Simulation summary

When yttrium at the lanthanum position in AlRu2LaO6 (Pmn21, No. 31) (1 in 4) is calculated with hybrid DFT (HSE06) (remark: doubtful: the average over energy may be far from the value at the Fermi level itself, and can even change the other way), the density of states within about 0.4 eV of the Fermi level is 0.141 states/eV per atom.

We ran hybrid DFT (HSE06) on Bi3Sc6Te2S (C2/m, No. 12) and found that its density of states within about 0.4 eV of the Fermi level is 0.442 states/eV per atom, its highest zone-centre vibration of the computed cell is 282.9 cm⁻¹ and its energy of mixing from Sc2BiTe and Sc2BiS in the R-3m structure is 13.61 meV/atom.

We ran hybrid DFT (HSE06) on antimony at the sulfur position in luzonite Cu3AsS4 (1 in 16) and found that its density of states within about 0.4 eV of the Fermi level is 0.084 states/eV per atom.

When Sc5PBi2As2 (Imm2, No. 44) is calculated with DFT-PBEsol, the density of states within about 0.4 eV of the Fermi level is 0.220 states/eV per atom and the energy of mixing from Sc5PBi4 and Sc5PAs4 in the Immm structure is 49.72 meV/atom.

We ran DFT-PBEsol on a neutral Mo vacancy (site 6 of 6) in HfVMo14 (Cmmm) (32-atom cell) and found that its density of states within about 0.4 eV of the Fermi level is 0.649 states/eV per atom.

When lead at the aluminum position (12-fold site) in Al3Co3Ti2 (P4mm, No. 99) (1 in 12) is calculated with r2SCAN+SOC, the density of states within about 0.4 eV of the Fermi level is 0.594 states/eV per atom.

We ran r2SCAN+SOC on Ga substituting for Ge in GeSi4C4Sn (Cm) (1 in 5) and found that its density of states within about 0.4 eV of the Fermi level is 0.086 states/eV per atom.

We ran DFT (r2SCAN) on potassium at the barium position (3-fold site) in Ba4O3 (R-3m, No. 166) (1 in 16) and found that its density of states within about 0.4 eV of the Fermi level is 0.335 states/eV per atom.

When CuScMg2 (P4mm, No. 99) is calculated with DFT (r2SCAN), the density of states within about 0.4 eV of the Fermi level is 0.541 states/eV per atom.

When cobalt at the chromium position in chromium mononitride (I4/mmm, No. 139) (1 in 16) is calculated with hybrid DFT (HSE06), the density of states within about 0.4 eV of the Fermi level is 0.002 states/eV per atom, the net spin moment of the cell is 3 μB and the largest spin moment on one atom is 2.547 μB.

We ran DFT (r2SCAN) on germanium at the rhodium position in L10 RhV (1 in 16) and found that its density of states within about 0.4 eV of the Fermi level is 0.956 states/eV per atom.

We ran OFR2 on CuSr2Ba2 (P4/mmm, No. 123) and found that its density of states within about 0.4 eV of the Fermi level is 1.130 states/eV per atom.